DFT results

Q: What does HSE06 give for CaI2·2H2O [#12]?
A: The calculated band gap is 5.14 eV.

Q: What does r2SCAN give for TaC2O4 [#8]?
A: The electronic permittivity is 3.91.

Task: estimate the PBEsol result for ZrSrSe2 [#123].
Answer: formation energy -1.38 eV per atom

Q: What does r2SCAN+rVV10 give for TlAs4O6N3 [#191]?
A: The static dielectric constant is 12.2.

Q: What does r2SCAN give for Na4Al3Si3O12(NO3) [Ccc2]?
A: The electronic permittivity is 2.21, the lowest optical vibration is -42 cm⁻¹ and the highest vibration at Γ, with the longitudinal shift is 1428 cm⁻¹.

Task: estimate the r2SCAN+rVV10 result for Al2CdSiAs4 [#121].
Answer: static dielectric constant 11.6

Q: What does r2SCAN+rVV10, from the Fermi surface give for Ag4KAs2 [#166]?
A: The mean plasma frequency is 3.64 eV.

Q: What does DD-r2SCANH with spin-orbit coupling give for ordered PbBr0.5Cl1.5 [#26]?
A: The excess of the least direct gap over the band gap by DD-r2SCANH is 0.21 eV.